Simulation summary

## Zn2Cu3Y (space group Cmmm, No. 65)
DFT-r2SCAN results
mean Bader basin volume V_Bader of Y: 15.7 Å3
mean Bader basin volume V_Bader of Cu: 15.0 Å3
mean Bader basin volume V_Bader of Zn: 15.5 Å3